Simulation summary

RPBE//rev-vdW-DF2 run on dissociation of adsorbed O2 into 2 O adatoms on Ru(0001) with C2H5 preadsorbed at 2.9 nm⁻², A = 1.02 nm² (remark: the layer rearranges into a higher form than its reference, and a lower one may exist; the search may have missed a lower arrangement of the layer; any barrier to entering the layer is left out; no saddle, as the path falls straight to the products) finished: Ea,app along the proposed path (gas-phase reactant as reference) = -1.09 eV
r2SCAN+rVV10//rev-vdW-DF2 run on MoOCl4(ads) → MoOCl3(ads) + Cl(ads) on Mo(110) at an O precoverage of 6.2 nm⁻², A = 1.12 nm² (remark: the same calculation in rev-vdW-DF2 missed its lab check on clean surfaces' barriers; no saddle, as the path falls straight to the products) finished: Ea,app along the proposed path (gas-phase reactant as reference) = -5.50 eV
optB88-vdW//rev-vdW-DF2 run on reaction H2* → 2 H* on N-terminated ε-TaN(10-11) (remark: the same calculation in rev-vdW-DF2 missed its lab check; it probably has a faster way to split; no saddle, as the path falls straight to the products; a reactant or product has no intact minimum) finished: Ea,app along the proposed path (gas-phase reactant as reference) = -0.57 eV
optB88-vdW//rev-vdW-DF2 run on reaction Cl2* → 2 Cl* on Si-terminated C49-TiSi2(021) (axes a < c < b) (remark: the same calculation in rev-vdW-DF2 missed its lab check; no saddle, as the path falls straight to the products; a reactant or product has no intact minimum) finished: Ea,app along the proposed path (gas-phase reactant as reference) = -0.93 eV
rev-vdW-DF2 run on dissociation of adsorbed Zn(C2H5)Cl into adsorbed Zn(C2H5) and Cl on Rh(111) (remark: this method missed its lab check; no saddle, as the path falls straight to the products; a reactant or product has no intact minimum) finished: Ea,app along the proposed path (gas-phase reactant as reference) = -1.76 eV
optB88-vdW//rev-vdW-DF2 run on Al(CH3)2Br* dissociation into Al(CH3)Br* and CH3* on W(110) (remark: the same calculation in rev-vdW-DF2 missed its lab check; no saddle, as the path falls straight to the products; a reactant or product has no intact minimum) finished: Ea,app along the proposed path (gas-phase reactant as reference) = -2.38 eV
rev-vdW-DF2 run on reaction Al(CH3CH(CH2)CH3)3* → Al(CH3CH(CH2)CH3)2* + CH3CH(CH2)CH3* on Al/Ni-terminated NiAl(110) precovered with 21.9 Ni per nm², A = 1.64 nm² (remark: this method missed its lab check on clean surfaces' barriers; the program warned about an electronic state; no saddle, as the path falls straight to the products; a reactant or product has no intact minimum) finished: Ea,app along the proposed path (gas-phase reactant as reference) = -2.77 eV
rev-vdW-DF2 run on dissociation of adsorbed Zn(C2H5)Cl into adsorbed Zn(C2H5) and Cl on Co(0001) (remark: this method missed its lab check; no saddle, as the path falls straight to the products; a reactant or product has no intact minimum) finished: Ea,app along the proposed path (gas-phase reactant as reference) = -1.58 eV
r2SCAN+rVV10//rev-vdW-DF2 run on the reaction HCl* → Cl* + H* on Sc/Si-terminated ScSi(010) (axes c < a < b) (remark: the same calculation in rev-vdW-DF2 missed its lab check; probably too high; no saddle, as the path falls straight to the products; a reactant or product has no intact minimum) finished: Ea,app along the proposed path (gas-phase reactant as reference) = -0.60 eV
optB88-vdW//rev-vdW-DF2 run on reaction Cu(dmap)2* → Cu(dmap)* + dmap* on Al-terminated θ-CuAl2(001) precovered with 1.6 dmap per nm², 1.83 nm² cell, dmap: 1-dimethylamino-2-propoxide (remark: the same calculation in rev-vdW-DF2 missed its lab check on clean surfaces' barriers; the surface itself rearranges; the layer rearranges into a higher form than its reference, and a lower one may exist; the barrier may be far too high, as the top wasn't joined to the reactant; no saddle, as the path falls straight to the products) finished: Ea,app along the proposed path (gas-phase reactant as reference) = -3.20 eV
RPBE//rev-vdW-DF2 run on Al(CH3CH(CH2)CH3)3* decomposition to Al(CH3CH(CH2)CH3)2* and CH3CH(CH2)CH3* on the Al/Ir-terminated (110) surface of IrAl (remark: no saddle, as the path falls straight to the products; the top lies below the separated reactants or products) finished: Ea,app along the proposed path (gas-phase reactant as reference) = 0.19 eV
rev-vdW-DF2 run on dissociation of adsorbed SiH3F into adsorbed SiH2F and H on Ir(111) (remark: this method missed its lab check; it probably has a faster way to split; no saddle, as the path falls straight to the products; a reactant or product has no intact minimum; further bonds break past the saddle) finished: Ea,app along the proposed path (gas-phase reactant as reference) = -2.52 eV